With hybrid DFT (HSE06), we obtain for Sn replacing Al in Ag5Al (Cm) (1/6 substitution) an average DOS within approximately ±0.4 eV of the Fermi level of 0.223 states/eV per atom.
With rMS-RPBEl, we obtain for the (100) face of MgGa2Al2 (I4/mmm) (10.3-Å-thick slab) (remark: doubtful) an average DOS within approximately ±0.2 eV of the Fermi level of 0.380 states/eV per atom.